Calculated properties

SiH2Cl2 on fluorinated α-Al2O3(0001), bridging F density 15.3 × 10¹⁴ cm⁻² (associative (non-dissociative) adsorption at 0.73 nm⁻²) was studied in r2SCAN+rVV10, where its shortest nonbonded Cl···Al distance between adsorbate Cl and surface Al equals 3.80 Å, its largest change in Si–Cl bond distance upon adsorption equals 0.003 Å and its largest change in Si–H bond distance upon adsorption equals -0.001 Å.